{"compound": "InGaZnO4", "space_group": "P2/m", "system": "Li on Zn's site next to interstitial F, with its cations ordered, net spin 3 μB at charge +1 and 2 μB at charge 0, in a metastable form at charge 0", "method": "HSE", "remark": "the same atoms are lower as another defect; such values missed their lab check", "effective phonon energy ħΩ in charge state +1, along the +1/0 configuration coordinate [meV]": 24, "Franck–Condon energy EFC in final charge state 0, from the ground-state geometry of initial charge state +1 [eV]": 1.31, "Huang-Rhys parameter for charge state 0, from the relaxed geometry of charge state +1": 37, "effective phonon energy ħΩ in charge state 0, along the +1/0 configuration coordinate [meV]": 32, "photoluminescence linewidth at 0 K for recombination of a conduction-band electron with the defect in charge state +1 [eV]": 0.53}